{"formula": "CdPt2Ca2(001) slab", "sg": "Immm", "xc": "DFT (r2SCAN)", "work function [eV]": 2.35}
{"formula": "Ag2Ba(11-22) slab", "sg": "P6/mmm", "xc": "DFT (r2SCAN)", "work function [eV]": 2.65}
{"formula": "PaTh3(110) slab", "sg": "Pm-3m", "xc": "DFT (PBE)", "work function [eV]": 3.16}
{"formula": "D8m W5Si3(321) slab", "xc": "DFT (r2SCAN)", "work function [eV]": 4.45}
{"formula": "Th2KC2Te2(001) slab", "sg": "C2/m", "xc": "r2SCAN+rVV10", "work function [eV]": 0.87}
{"formula": "VZrSb(001) slab", "sg": "P4/nmm", "xc": "r2SCAN+rVV10", "work function [eV]": 3.19}
{"formula": "Al2CaBa2Si2(010) slab", "sg": "Immm", "xc": "DFT (PBE)", "work function [eV]": 1.73}
{"formula": "TaAsSeS(0001) slab", "sg": "R-3m", "xc": "DFT (r2SCAN)", "work function [eV]": 5.77}
{"formula": "Mo2SrN3(0001) slab", "sg": "P-6m2", "xc": "r2SCAN+rVV10", "work function [eV]": 3.42}
{"formula": "La2Pt2Cd", "sg": "P4/mbm", "case": "(100) surface", "xc": "DFT (PBE)", "work function [eV]": 3.43}
{"formula": "Pt4PdMg3(201) slab", "sg": "Pbam", "xc": "DFT (r2SCAN)", "work function [eV]": 4.51}
{"formula": "Cu2Ba(110) slab", "sg": "Fd-3m", "xc": "DFT (PBE)", "work function [eV]": 2.22}